DFT results

- In₂AlAs₂Sb in P-3m1, -1.5% (0001) biaxial strain: HSE06 DOS within ~0.2 eV of EF 0.360 states/eV per atom
- RuNi₄Si₅ in Cmmm: MVS DOS within ~0.2 eV of EF 0.305 states/eV per atom
- Hf₅Os₄Co in P4/mmm, -3% (001) biaxial strain: r2SCAN DOS within ~0.2 eV of EF 0.265 states/eV per atom, highest spin moment of any atom 1.430 μ_B
- MnPt₇ in Cmmm, -1.5% (001) biaxial strain: mBEEF DOS within ~0.2 eV of EF 1.058 states/eV per atom, spin polarization around the Fermi energy 14.54 %, highest spin moment of any atom 4.069 μ_B
- V2GaC in P63/mmc: LDA DOS within ~0.2 eV of EF 0.574 states/eV per atom
- TiNb₃W₃Al in R3, under uniaxial strain of +1.5% in the [11-20] direction: r2SCAN DOS within ~0.2 eV of EF 0.558 states/eV per atom, elastic strain energy 3.012 meV atom⁻¹, stress along the uniaxial loading direction (positive for tension) 3.786 GPa
- tungsten (W) in Fd-3m, +0.75% (001) biaxial strain: HSE06 DOS within ~0.2 eV of EF 0.853 states/eV per atom
- Nb₂Ni₅Al in Pmmm: r2SCAN DOS within ~0.2 eV of EF 1.079 states/eV per atom
- Sr₂Mn₄Si₃Ge in Amm2: BEEF-vdW DOS within ~0.2 eV of EF 0.540 states/eV per atom, spin polarization around the Fermi energy -29.38 %, highest spin moment of any atom 2.107 μ_B
- Mn₂PdNiSb₂ in R3m, +2% (0001) biaxial strain, out-of-plane dimension fixed: PBEsol DOS within ~0.2 eV of EF 0.297 states/eV per atom, spin polarization around the Fermi energy 65.53 %, highest spin moment of any atom 3.811 μ_B, elastic strain energy 10.99 meV atom⁻¹, mean in-plane stress (negative in compression) 4.759 GPa
- antimony (Sb) in P6₃/mmc: PBEsol DOS within ~0.2 eV of EF 0.665 states/eV per atom, mean Fermi velocity ⟨vF⟩ 11.21 10⁵ m/s
- BaSrMg2In6 in C222, -3% biaxial strain in the (001) plane: r2SCAN DOS within ~0.2 eV of EF 0.300 states/eV per atom, elastic strain energy 15.26 meV atom⁻¹, mean in-plane stress (negative in compression) -2.985 GPa
- Sr₄Al₅La in P4/mmm: HSE06 DOS within ~0.2 eV of EF 0.456 states/eV per atom
- Pt₅NiAu₄ in P4/mmm: BEEF-vdW DOS within ~0.2 eV of EF 0.822 states/eV per atom, highest spin moment of any atom 0.902 μ_B
- tin monosulfide (SnS) in I4/mmm: PBEsol DOS within ~0.2 eV of EF 0.076 states/eV per atom
- MgAuP in P63/mmc: BLYP DOS within ~0.2 eV of EF 0.196 states/eV per atom